Computed values

An ordered monolayer of the phosphonic acid C10H6F17O3P (R-PO(OH)2 → RPO3H* + ½ H2, R = 1H,1H,2H,2H-perfluorodecyl) on uncoated NiAl(110) substrate (packing density 2.89 molecules/nm², 1 per supercell) was studied in optB88-vdW on rev-vdW-DF2 geometries (remark: this kind of calculation missed its lab check; such changes were mostly too negative; noisy by about 0.05 eV), where its change in work function after coating (Δφ) equals -0.05 eV.

An ordered monolayer of the sulfonic acid C8H18O3S (R-SO3H → RSO3* + ½ H2, R = octyl) on bare (111)-oriented gold surface (packing density 3.92 molecules/nm², 2 per supercell) was studied in rev-vdW-DF2 (remark: this kind of calculation missed its lab check; such changes were mostly too negative; without the herringbone reconstruction), where its change in work function after coating (Δφ) equals -0.22 eV.

Within rev-vdW-DF2, an ordered monolayer of the thiol C6H5F9S (R-SH → RS* + H*, R = 1H,1H,2H,2H-perfluorohexyl, H* on a surface anion) on clean rutile SnO2(110) slab (packing density 3.11 molecules/nm², 2 per supercell) (remark: this kind of calculation missed its lab check; sensitive to the slab's thickness; such changes were mostly too negative) is found to have a coating-induced vacuum level shift without band bending of 0.06 eV.

An ordered monolayer of the alcohol C4H10O (R-OH → RO* + H*, R = butyl, H* on a surface anion) on clean rutile GeO2(110) slab (packing density 2.8 molecules/nm², 1 per supercell) was studied in BEEF-vdW on rev-vdW-DF2 geometries (remark: this kind of calculation missed its lab check; sensitive to the slab's thickness; such changes were mostly too negative), where its coating-induced vacuum level shift without band bending equals -1.60 eV.

An ordered monolayer of the alkyne C10H18 (R-C≡CH → RCC* + ½ H2, R = octyl) on bare (111)-oriented nickel surface (packing density 3.85 molecules/nm², 1 per supercell) was studied in r2SCAN+rVV10 on rev-vdW-DF2 geometries (remark: this kind of calculation missed its lab check; such changes were mostly too negative), where its change in work function after coating (Δφ) equals -1.29 eV.

An ordered monolayer of the sulfonic acid C12H26O3S (R-SO3H → RSO3* + H*, R = dodecyl, H* on a surface anion) on bare tetragonal SrTiO3(001), TiO2-ended (packing density 4.95 molecules/nm², 3 per supercell) was studied in rev-vdW-DF2 (remark: this kind of calculation missed its lab check; such changes were mostly too negative), where its coating-induced vacuum level shift without band bending equals -0.23 eV.

Within BEEF-vdW on rev-vdW-DF2 geometries, an ordered monolayer of the phosphonic acid C6H6F9O3P (R-PO(OH)2 → RPO3H* + H*, R = 1H,1H,2H,2H-perfluorohexyl, H* on a surface anion) on bare (101) surface of anatase TiO2 (packing density 3.45 molecules/nm², 2 per supercell) (remark: this kind of calculation missed its lab check; such changes were mostly too negative) is found to have a coating-induced vacuum level shift without band bending of 0.54 eV.

An ordered monolayer of the carboxylic acid C12H25NO2 (R-COOH → RCOO* + H*, R = 11-aminoundecyl, H* on a surface anion) on clean (0001) facet of α-phase Al2O3 (packing density 2.56 molecules/nm², 1 per supercell) was studied in rev-vdW-DF2 (remark: this kind of calculation missed its lab check; such changes were mostly too negative), where its coating-induced vacuum level shift without band bending equals -0.88 eV.

Within rev-vdW-DF2, an ordered monolayer of the amine C8H19N (R-NH2 → RNH2*, R = octyl) on bare GaN(10-10) (2.43 molecules per nm², 2 per cell) (remark: this kind of calculation missed its lab check; such changes were mostly too negative; protons moved, so the layer isn't quite the equation's product) is found to have a coating-induced vacuum level shift without band bending of -0.88 eV.

An ordered monolayer of the aminosilane C6H17NSi (O-H* + R-SiMe2(NMe2) → O-SiMe2R* + HNMe2, R = ethyl) on 4H-SiC(0001), with one OH on each top Si atom (2.44 molecules per nm², 1 per cell) was studied in BEEF-vdW on rev-vdW-DF2 geometries (remark: this kind of calculation missed its lab check; on the hexagonally stacked one of this polytype's two terraces; such changes were mostly too negative; the uncoated slab has two close forms, which differ in work function), where its coating-induced vacuum level shift without band bending equals -0.16 eV.

An ordered monolayer of the thiol C8H18S (R-SH → RS* + ½ H2, R = octyl) on unpassivated θ-TaN(0001), Ta-terminated (packing density 5.38 molecules/nm², 2 per supercell) was studied in optB88-vdW on rev-vdW-DF2 geometries (remark: this kind of calculation missed its lab check; such changes were mostly too negative; noisy by about 0.05 eV), where its change in work function after coating (Δφ) equals -2.41 eV.

Within rev-vdW-DF2, an ordered monolayer of the carboxylic acid C13H23F3O2 (R-COOH → RCOO* + ½ H2, R = 12,12,12-trifluorododecyl) on bare (111)-oriented platinum surface (packing density 3.75 molecules/nm², 1 per supercell) (remark: this kind of calculation missed its lab check; such changes were mostly too negative) is found to have a change in work function after coating (Δφ) of -0.97 eV.

Within r2SCAN+rVV10 on rev-vdW-DF2 geometries, an ordered monolayer of the carboxylic acid C12H24O3 (R-COOH → RCOO* + ½ H2, R = 11-hydroxyundecyl) on bare (111)-oriented rhodium surface (packing density 5.36 molecules/nm², 1 per supercell) (remark: this kind of calculation missed its lab check; such changes were mostly too negative) is found to have a change in work function after coating (Δφ) of -2.05 eV.

An ordered monolayer of the alkyne C20H38 (R-C≡CH → RCC* + ½ H2, R = octadecyl) on bare (110)-oriented tantalum surface (packing density 5.21 molecules/nm², 2 per supercell) was studied in r2SCAN+rVV10 on rev-vdW-DF2 geometries (remark: this kind of calculation missed its lab check; such changes were mostly too negative), where its change in work function after coating (Δφ) equals -1.05 eV.

An ordered monolayer of the thiol C4H10S (R-SH → RS* + ½ H2, R = butyl) on bare tetragonal W2N(001), of the β-Mo2N type (packing density 5.46 molecules/nm², 1 per supercell) was studied in rev-vdW-DF2 (remark: this kind of calculation missed its lab check; such changes were mostly too negative), where its change in work function after coating (Δφ) equals -0.91 eV.

Within optB88-vdW on rev-vdW-DF2 geometries, an ordered monolayer of the carboxylic acid C7H6O2 (R-COOH → RCOO* + H*, R = phenyl, H* on a surface anion) on uncoated beta-Ga2O3(010) (packing density 1.46 molecules/nm², 1 per supercell) (remark: this kind of calculation missed its lab check; such changes were mostly too negative) is found to have a coating-induced vacuum level shift without band bending of -1.49 eV.

An ordered monolayer of the carboxylic acid C13H10O2 (R-COOH → RCOO* + ½ H2, R = biphenyl-4-yl) on bare (111)-oriented aluminum surface (packing density 4.84 molecules/nm², 2 per supercell) was studied in rev-vdW-DF2 (remark: this kind of calculation missed its lab check; such changes were mostly too negative; a thicker slab binds a little more weakly), where its change in work function after coating (Δφ) equals -1.58 eV.

Within BEEF-vdW on rev-vdW-DF2 geometries, an ordered monolayer of the sulfonic acid C10H5F17O3S (R-SO3H → RSO3* + H*, R = 1H,1H,2H,2H-perfluorodecyl, H* on a surface anion) on clean (001) surface of monoclinic ZrO2 (packing density 2.48 molecules/nm², 2 per supercell) (remark: this kind of calculation missed its lab check; such changes were mostly too negative; the surface may rebuild to a lower form; includes a rearrangement of the surface) is found to have a coating-induced vacuum level shift without band bending of -0.15 eV.

An ordered monolayer of the sulfonic acid C12H26O3S (R-SO3H → RSO3* + ½ H2, R = dodecyl) on uncoated RuAl(110) substrate (packing density 3.19 molecules/nm², 2 per supercell) was studied in BEEF-vdW on rev-vdW-DF2 geometries (remark: this kind of calculation missed its lab check; r2SCAN+rVV10's magnetism here may be an artefact; such changes were mostly too negative), where its change in work function after coating (Δφ) equals -0.73 eV.

An ordered monolayer of the thiol C6H6S (R-SH → RS* + H*, R = phenyl, H* on a surface anion) on bare wurtzite ZnO(10-10) (3.98 molecules per nm², 2 per cell) was studied in r2SCAN+rVV10 on rev-vdW-DF2 geometries (remark: this kind of calculation missed its lab check; such changes were mostly too negative), where its coating-induced vacuum level shift without band bending equals -0.81 eV.

An ordered monolayer of the amine C6H7N (R-NH2 → RNH2*, R = phenyl) on bare ZrN(100) (3.18 molecules per nm², 1 per cell) was studied in r2SCAN+rVV10 on rev-vdW-DF2 geometries (remark: this kind of calculation missed its lab check; such changes were mostly too negative), where its change in work function after coating (Δφ) equals -0.37 eV.

Within r2SCAN+rVV10 on rev-vdW-DF2 geometries, an ordered monolayer of the phosphonic acid C6H2F5O3P (R-PO(OH)2 → RPO3H* + ½ H2, R = pentafluorophenyl) on bare (100)-oriented copper surface (packing density 3.16 molecules/nm², 2 per supercell) (remark: this kind of calculation missed its lab check; such changes were mostly too negative) is found to have a change in work function after coating (Δφ) of -0.14 eV.

Within r2SCAN+rVV10 on rev-vdW-DF2 geometries, an ordered monolayer of the silanetriol C12H28O3Si (O-H* + R-Si(OH)3 → O-Si(OH)2R* + H2O, R = dodecyl) on hydroxylated monoclinic HfO2(-111), with 2.3 terminal OH and 2.3 bridging OH per nm² (4.58 molecules per nm², 2 per cell) (remark: this kind of calculation missed its lab check; such changes were mostly too negative; the silanes aren't cross-linked) is found to have a coating-induced vacuum level shift without band bending of -0.01 eV.

An ordered monolayer of the thiol C7H8S (R-SH → RS* + ½ H2, R = benzyl) on bare (111)-oriented iridium surface (packing density 3.93 molecules/nm², 2 per supercell) was studied in r2SCAN+rVV10 on rev-vdW-DF2 geometries (remark: this kind of calculation missed its lab check; such changes were mostly too negative), where its change in work function after coating (Δφ) equals -1.88 eV.